monoclinic HfO2, Y-for-Hf substitution, charge +1, spin 1, about C1 symmetry, nucleus: Hf with 7 O at 2.04 to 2.18 Å, 3.82 Å from the atom with the most spin | DD-PBE0 on HSE06 geometries (remark: a lower, rearranged state exists; the isotropic part lacks core polarization) | isotropic ¹⁷⁷Hf hyperfine coupling a -12.0 MHz | axial ¹⁷⁷Hf hyperfine coupling b (A∥ = a + 2b) 0.39 MHz